Task: estimate the PET-OMat-S (machine-learned potential) result for NaCuCoTeSe (P3m1).
Answer: bulk elastic modulus 36 GPa

Q: What does PBEsol give for cubic Rb₂ScRuO₆ (Fm3̄m) (lattice parameters set to K₂ScRuO₆ values)?
A: The bulk elastic modulus is 166 GPa.

Q: What does HSE06 give for hexagonal VRuGa (P6₃/mmc)?
A: The bulk elastic modulus is 224 GPa.

Task: estimate the PET-OMAD-S (machine-learned potential) result for Nb2WSi3C6 (P3m1).
Answer: bulk elastic modulus 208 GPa

Q: What does r2SCAN give for Sc3HfZn4 (P4/mmm)?
A: The bulk elastic modulus is 91 GPa.

Q: What does WC give for hexagonal NbRuGe (P6̄m2)?
A: The bulk elastic modulus is 224 GPa.

Task: estimate the r2SCAN result for tetragonal YSc₂GaC (P4/mmm) (lattice parameters set to YSc₂AlC values).
Answer: bulk elastic modulus 90 GPa

Task: estimate the r2SCAN result for tetragonal Ba₄Sn (I4/m).
Answer: bulk elastic modulus 11 GPa

Q: What does PET-MAD-S 1.6 (machine-learned potential) give for InGa2AlSb4 (P-42m)?
A: The bulk elastic modulus is 46 GPa.

Task: estimate the PET-OMat-S (machine-learned potential) result for cubic Ti₃Ru (Fm3̄m).
Answer: bulk elastic modulus 133 GPa

Task: estimate the PBEsol result for rhombohedral In₂BiTe (R3̄m).
Answer: bulk elastic modulus 49 GPa

Q: What does PET-MAD-S 1.6 (machine-learned potential) give for rhombohedral KBiSeTe (R3m)?
A: The bulk elastic modulus is 29 GPa.